Computed values

| Crystal | Symmetry | Theory | ΔHf [eV per atom] |
|---|---|---|---|
| In3Se2Cl5 | No. 143 | HSE06+D3 | -1.08 |
| CsHgCl | No. 129 | HSE06 | -1.26 |
| BaTa2S4 | No. 19 | r²SCAN+rVV10 | -1.64 |
| Li2Zn2In3P5 | No. 119 | r²SCAN+rVV10 | -0.48 |